LAK predicts that CoTi [Pm3̄m, no. 221] has a mean atomic volume of 14.2 Å3/atom.
GLLB-SC predicts that GeSi₃O₈ [C2/m, no. 12] has a calculated energy band gap of 6.55 eV.